Relaxed structures from a DFT study of Ca on Ga's site next to Zn on Ga's site in GaN (P63mc)

They can include metastable forms, forms that only their symmetry keeps from distorting, and reference structures, such as a clean host or a free molecule. Many lattices were held, and may come from another functional. Learned potentials proposed many of the starting structures, and made any amorphous part.

A supercell with the defect (1 Ca, 76 Ga, 78 N and 1 Zn atoms, charge -1, net moment 1 μB), relaxed in HSE06:
156
Lattice="11.1438 -2.7574 5.1846 -1.592 -8.2721 10.3692 6.3679 -5.5148 -10.3692" pbc="T T T"
N 7.958 -6.449 -8.4
Ga 6.354 -7.352 -7.775
N 9.536 -7.358 -5.819
N 12.675 -7.357 -5.825
N 6.361 -7.347 -5.824
N 4.762 -4.608 -5.803
Ga 6.378 -9.187 -5.193
Ga 4.769 -6.438 -5.177
Ga 7.953 -6.44 -5.174
Ga 11.118 -6.434 -5.178
N 6.39 -9.178 -3.253
N 9.563 -9.177 -3.227
N 12.735 -9.19 -3.235
N 15.912 -9.197 -3.234
N 4.778 -6.444 -3.224
N 7.964 -6.431 -3.226
N 11.142 -6.429 -3.229
N 3.192 -3.697 -3.228
N 6.37 -3.68 -3.24
Ga 4.767 -10.053 -2.615
Ga 7.966 -10.118 -2.602
Ga 11.145 -10.111 -2.598
Ga 14.325 -10.111 -2.597
Ga 6.375 -7.355 -2.587
Ga 12.735 -7.351 -2.594
Ga 15.924 -7.351 -2.581
Ga 9.555 -7.348 -2.588
Ga 4.784 -4.604 -2.599
Ga 7.962 -4.591 -2.6
N 4.777 -9.86 -0.719
N 11.146 -4.599 -0.652
N 7.963 -10.109 -0.633
N 11.147 -10.107 -0.639
N 14.323 -10.106 -0.645
N 3.155 -7.301 -0.637
N 6.4 -7.306 -0.638
N 9.558 -7.347 -0.635
N 12.734 -7.35 -0.639
N 4.791 -4.604 -0.643
N 7.97 -4.582 -0.647
N 3.224 -1.887 -0.644
Ca 4.849 -11.993 -0.156
Ga 8.086 -11.926 0.034
Ga 11.185 -11.943 0.003
Ga 14.334 -11.942 -0.009
Ga 9.556 -9.181 0
Ga 12.737 -9.184 -0.001
Ga 3.18 -9.149 -0.012
Ga 6.371 -9.14 -0.006
Ga 4.781 -6.439 -0.008
Ga 7.976 -6.411 0.002
Ga 11.148 -6.428 0.004
Ga 14.328 -6.435 0.004
Ga 3.201 -3.711 -0.002
Ga 6.376 -3.678 -0.003
Ga 1.631 -1.038 0.031
N 14.3 -11.919 1.93
N 3.184 -9.189 1.948
N 4.776 -6.438 1.949
N 9.546 -3.698 1.93
N 9.538 -14.706 1.951
N 7.971 -11.947 1.972
N 11.143 -11.944 1.956
N 6.369 -9.19 1.955
N 9.548 -9.194 1.954
N 12.727 -9.183 1.952
N 1.586 -6.432 1.957
N 7.958 -6.437 1.955
N 11.132 -6.446 1.957
N 3.188 -3.684 1.951
N 6.366 -3.679 1.953
N 4.785 -11.958 2.105
Ga 6.368 -12.871 2.624
Ga 9.561 -12.872 2.603
Ga 12.739 -12.868 2.589
Ga 4.775 -10.121 2.604
Ga 7.954 -10.105 2.598
Ga 11.142 -10.107 2.592
Ga 14.318 -10.1 2.598
Ga 3.183 -7.357 2.586
Ga 6.366 -7.357 2.592
Ga 9.547 -7.356 2.592
Ga 12.732 -7.347 2.591
Ga 1.592 -4.594 2.589
Ga 4.778 -4.603 2.592
Ga 7.96 -4.6 2.594
Ga 11.149 -4.592 2.581
Ga 3.185 -1.849 2.602
Ga 6.354 -1.839 2.594
N 14.108 -15.747 4.463
N 12.734 -12.867 4.544
N 1.601 -10.116 4.535
N 11.137 -10.109 4.546
N 3.188 -7.357 4.534
N 6.36 -7.369 4.546
N 9.546 -7.361 4.547
N 12.725 -7.34 4.548
N 1.595 -4.589 4.531
N 4.767 -4.603 4.544
N 7.924 -4.645 4.545
N 11.136 -4.59 4.55
N 6.386 -12.878 4.576
N 9.553 -12.866 4.553
N 4.775 -10.101 4.567
N 7.957 -10.111 4.551
Ga 12.692 -14.725 5.173
Ga 4.773 -11.953 5.162
Ga 7.965 -11.947 5.195
Ga 11.149 -11.948 5.186
Ga 3.182 -9.19 5.185
Ga 6.362 -9.198 5.192
Ga 9.548 -9.196 5.189
Ga 12.717 -9.174 5.19
Ga 7.946 -6.459 5.187
Ga 1.604 -6.427 5.184
Ga 4.774 -6.441 5.182
Ga 11.129 -6.433 5.183
Ga 3.181 -3.681 5.189
Ga 6.358 -3.68 5.177
Ga 9.5 -3.7 5.175
N 12.73 -14.709 7.135
N 7.966 -11.943 7.144
N 11.147 -11.944 7.139
N 3.185 -9.192 7.14
N 6.374 -9.195 7.145
N 9.555 -9.192 7.141
N 1.677 -6.39 7.102
N 4.8 -6.433 7.133
N 7.967 -6.44 7.14
N 11.142 -6.434 7.137
Zn 0.028 -7.367 7.671
Ga 9.557 -12.866 7.774
Ga 12.743 -12.872 7.768
Ga 1.589 -10.12 7.763
Ga 4.774 -10.116 7.767
Ga 7.966 -10.107 7.787
Ga 11.142 -10.109 7.793
Ga 6.376 -7.355 7.773
Ga 9.555 -7.357 7.784
Ga 3.193 -7.345 7.762
N 4.782 -10.118 9.721
N 7.967 -10.104 9.736
N 11.141 -10.107 9.745
N 0.359 -7.558 9.668
N 3.251 -7.363 9.725
N 6.386 -7.353 9.72
N 9.559 -7.35 9.734
Ga 11.149 -11.962 10.369
Ga 7.969 -11.947 10.359
Ga 3.199 -9.201 10.366
Ga 6.367 -9.19 10.357
Ga 9.549 -9.184 10.415
N 11.147 -12.042 12.287
N 6.324 -9.18 12.296
N 9.482 -9.15 12.363
Ga 7.904 -10.127 12.937
